Computed values

Within MACE-MPA-0 (machine-learned potential), Ca3Cd8 in Im-3m is found to have a bulk modulus B of 38 GPa.
Within MACE-MPA-0 (machine-learned potential), Sr2HgGa2O6 in #166 is found to have an average volume per atom of 17.2 Å³/atom.